First-principles data

Calculations on Be on Al's site in zinc-blende AlP (space group F-43m) (charge -1) with r2SCAN yield an off-center displacement of Be of 0.00 Å.

With r2SCAN, we obtain for the Be_Mg defect in rocksalt MgO (charge-neutral defect, Be displaced from the lattice site after relaxation) an off-center displacement of Be of 0.56 Å.